Computed values

When a stack of monoclinic HfO2(010) between TiN(001) electrodes with 7.5 more O per nm² is calculated with r²SCAN (remark: one small model of the interface), the interfacial electron transfer into the electrode per unit area (Bader charge analysis) is -8.27 per nm².
We ran r²SCAN on a Pt(111)/a-Al2O3/Pt(111) stack (remark: one small model of the interface) and found that its interfacial electron transfer into the electrode per unit area (Bader charge analysis) is 1.00 per nm².
We ran LAK on a stack of monoclinic HfO2(001) between TaC(001) electrodes (remark: one small model of the interface) and found that its interfacial electron transfer into the electrode per unit area (Bader charge analysis) is -1.00 per nm².
When a stack of orthorhombic Hf0.5Zr0.5O2 between TiN(111) electrodes with 5.6 more O per nm² is calculated with HSE (remark: one small model of the interface; run without spin), the interfacial electron transfer into the electrode per unit area (Bader charge analysis) is -10.01 per nm².